Calculated properties

Task: estimate the PBE result for a substitutional nitrogen impurity at the sulfur site (site 3 of 3) in ordered SnS1.5Se0.5 (space group Imm2, #44) (1 in 12).
Answer: ΔE_sub 2.7 eV

Q: What does PET-OMat-S (machine-learned potential) give for Mg substituting for Al (site 2 of 6) in Al3PAs2 (space group Cm) (1 in 18)?
A: The ΔE_sub is 0.5 eV.

Task: estimate the PBEsol result for a substitutional boron impurity at the carbon site (site 4 of 5) in GeC (space group P3m1, #156) (1 in 20) (remark: doubtful).
Answer: ΔE_sub 0.7 eV

Task: estimate the PBEsol result for a substitutional tellurium impurity at the arsenic site (next to 3 Mg and 1 Sn) in SnMgAs2 (space group R3m, #160) (1 in 14).
Answer: ΔE_sub -0.5 eV

Q: What does r2SCAN give for a substitutional gold impurity at the silver site (next to 12 Ag) in Al4Ag3 (space group I4/mmm, #139) (1 in 15)?
A: The ΔE_sub is -0.2 eV.

Q: What does PET-OMAD-S (machine-learned potential) give for a substitutional copper impurity at the iridium site in IrZr2 (space group I4/mcm, #140) (1 in 8)?
A: The ΔE_sub is 1.6 eV.

Task: estimate the optB86b-vdW result for a substitutional zinc impurity at the silicon site (site 2 of 2) in Ni16V6Si7 (space group Fm-3m, #225) (1 in 7) (remark: doubtful: it includes the strain energy of another functional's geometry).
Answer: ΔE_sub 2.2 eV

Task: estimate the vdW-DF-cx result for Bi substituting for Ge (site 2 of 2) in GeSi4 (space group Cm) (1 in 6) (remark: doubtful: it includes the strain energy of another functional's geometry).
Answer: ΔE_sub 1.5 eV